pair of neutral Cl and Mn atoms in vacuum, lowest electronic state found, relative to the separate atoms by scalar-relativistic PBE0 (remark: not checked against measurements) => pair interaction energy at an interatomic distance of 0.2 Å 8140.3 eV, pair interaction energy at an interatomic distance of 0.25 Å 5154.9 eV, pair interaction energy at an interatomic distance of 0.3 Å 3374.3 eV, pair interaction energy at an interatomic distance of 0.35 Å 2295.6 eV, pair interaction energy at an interatomic distance of 0.4 Å 1605.3 eV, pair interaction energy at an interatomic distance of 0.45 Å 1151.0 eV
the gas-phase dissociative ionization e⁻ + Si(OEt)2 → Si(OEt) + OEt⁺ (rearranged) + 2 e⁻ by CCSD(T)//ωB97X-D3(BJ) (remark: not checked against measurements) => thermochemical threshold at 0 K 11.13 eV
reaction IrCp(CO)2* → IrCp(CO)* + CO* on Ir(211) by rev-vdW-DF2 (remark: this method puts whole depositions too far uphill; a pose with a barely broken bond is lower) => reaction energy for separately adsorbed reactants and products -0.73 eV
amorphous InGaZnO4 (a-InGaZnO4), Zn atom (bonded to 5 O; 3.78 Å from the defect) at an O vacancy holding one H (charge +1; as H on metal; the missing O was bonded to 3 In and 1 Ga; nearest metals Ga at 1.9 Å, In at 2.2 Å, In at 2.4 Å, In at 2.6 Å and Ga at 3.6 Å) by r2SCAN (remark: not checked against measurements; a learned potential made the glass; without the cell's charged background, about 0.2 eV higher per unit of positive charge; with the core hole its sign may differ) => Zn 1s binding energy shift in the initial-state approximation, relative to the Zn mean in the pristine film 0.43 eV, defect-induced initial-state shift in the Zn 1s binding energy of the same atom 0.26 eV
reaction in water in which HF, acting with HCl, cleaves the Si–O bond of a SiF3-OSiH3 cluster used to model SiO2, 3 further explicit waters, etchant at 1 mol/L, its parts already together, associative path by ωB97M-V/SMD//B3LYP-D4 (remark: this method missed its lab check) => relative Gibbs energy of the post-reaction complex (25 °C, separated reactants as zero) 23.0 kJ mol⁻¹
the gas-phase dissociation SF5Br⁻ → SF5 + Br⁻ by ωB97M-V//ωB97X-D3(BJ) (remark: not checked against measurements) => dissociation energy (T = 0 K) 1.55 eV
bixbyite In2O3 (No. 206), N replacing O, charge 0, spin 1/2, about C1 symmetry, nucleus: In with 1 N at 2.13 Å and 5 O at 2.17 to 2.25 Å, 2.13 Å from the atom with the most spin by HSE06 (remark: the isotropic part lacks core polarization) => ¹¹⁵In hyperfine A-tensor eigenvalue with the smallest absolute value -192 MHz, principal ¹¹⁵In hyperfine coupling constant of intermediate magnitude -193 MHz, largest-magnitude principal value of the ¹¹⁵In hyperfine tensor -198 MHz
Al(CH3)3 + RuCl4 → Al(CH3)3Cl + RuCl3 reaction with all species adsorbed on Al-terminated RuAl(100) by harmonic transition-state theory on rev-vdW-DF2 (remark: this method missed its lab check on barriers; close to its periodic image, so may depend on the cell's size; further bonds break past the saddle) => log10 of the site-normalized forward rate constant in s⁻¹ at unit coverages, 200 °C 5.5, log10 of the site-normalized forward rate constant in s⁻¹ at unit coverages, 300 °C 6.7, log10 of the site-normalized forward rate constant in s⁻¹ at unit coverages, 400 °C 7.5
InAs, Sb replacing In, charge +2, no free-carrier scattering, 1e20 defects/cm³, 300 K, relaxation-time approximation by HSE06 (partly with r2SCAN force constants) + T-matrix and Boltzmann transport (remark: the same calculation in r2SCAN missed its lab check on dopants that give free carriers; the defect's scattering is probably a little low) => ν at 50% cumulative κL 1.0 THz, phonon mean free path at 50% cumulative thermal conductivity 500 nm
Cu (No. 225), Ru_Cu-B_i pair, 108-site supercell, 4.09 Å apart, sharing 1 host neighbour, B beside 6 Cu by r2SCAN => shortest B-Cu interatomic distance 1.92 Å
CH2CHOH on Ni(111) by rev-vdW-DF2 => ΔZPE of adsorption -0.02 eV, net adsorbate charge (Bader partitioning of the electron density) -0.15 e, adsorbate-induced work function change, one adsorbate per 0.85 nm² -0.48 eV, highest harmonic vibrational frequency of the adsorbate 3418 cm^-1
CCHCH(O)CHCHC on Ru(10-15) by rev-vdW-DF2 (remark: this method missed its lab check) => formation energy w.r.t. CH4(g) + H2O(g) + H2(g) 5.46 eV
ZrO2:Sr (Pca2₁, 3.12% cation-site substitution, 1.56% of O sites vacant for charge balance), (001) film at -2% biaxial strain, one quasi-random Zr31SrO63 cell, uniform polarization reversal through the tetragonal structure by r2SCAN+rVV10 => volume per cation at the transition state 33.26 Å^3, calculated energy band gap (at the transition state) 4.2 eV
amorphous indium zinc oxide with an atomic In:Zn ratio of 1:3, O atom (neighbours Zn at 1.99 Å (which has 4 O), In at 2.06 Å (4 O), In at 2.18 Å (5 O), In at 2.44 Å (5 O); 2.7 Å from the defect) at an O vacancy (charge 0; the missing O was bonded to 2 In and 1 Zn; nearest metals Zn at 1.6 Å, In at 1.9 Å, In at 2.3 Å, Zn at 2.7 Å and Zn at 3.1 Å) by r2SCAN with a full core hole (remark: such values missed their lab check; a learned potential made the glass; it may ionize in a larger cell) => O K-edge absorption onset shift relative to the same atom without the defect -0.51 eV, change in oxygen K-edge X-ray absorption centroid energy from that of the same atom without the defect -0.05 eV
ScAl7N8 (No. 8), Ni replacing Sc, an ordered alloy, in the growth that favours it most, with chemical potentials relative to the elements of 0 eV for Ni and -3.33 eV for Sc by r2SCAN with HSE06 band edges (remark: the host itself is unstable; the chemical potentials are unsure; not checked against measurements) => E_f(q = +2, EF = E_VBM) -0.01 eV, E_f(q = +1, EF = E_VBM) 0.36 eV, E_f(q = 0, EF = E_VBM) 1.34 eV, E_f(q = -1, EF = E_VBM) 4.23 eV, E_f(q = -2, EF = E_VBM) 9.12 eV, formation energy for EF in the middle of the band gap 1.34 eV
the aqueous cleavage of the Si-O bond of SiF3-OSi(OH)3 (a cluster model of SiO2) by H3PO4 with H3O⁺, 3 further explicit waters, etchant at 1 mol/L, its parts already together, an alternative to the lowest path found, associative path by r2SCAN-D4/SMD//B3LYP-D4 (remark: this method missed its lab check) => Gibbs free energy barrier at 25 °C (largest rise from the reactants or any preceding minimum) 44.8 kJ mol⁻¹